Calculated properties

compound & space group & method & remark & result \\
\hline
monoclinic PbSbO₂I & P2₁/m & mBEEF & doubtful & hole mass (harmonic mean over directions) 1.369 m_e \\
triclinic MgIn₂SeS₂Te & P1 & TASK & doubtful & hole mass (harmonic mean over directions) 0.517 m_e \\
Zr2TiPt3GeSi2 & Imm2 & GGA-PBEsol & - & hole mass (harmonic mean over directions) 0.545 m_e; shear modulus (Hill average) 67.97 GPa; Young's modulus (Hill average) 179.6 GPa; highest zone-centre vibration of the computed cell 335.1 cm⁻¹; energy of mixing from Ti3Pt3GeSi2 and Zr3Pt3GeSi2 in the Imm2 structure 8.385 meV/atom; Poisson's ratio (Hill average) 0.321 \\
rhombohedral ordered MgSi₀.₅Ge₀.₅Se₃ & R3 & GGA-PBEsol & doubtful: the gap is so narrow that the bands may be inverted & hole mass (harmonic mean over directions) 0.483 m_e \\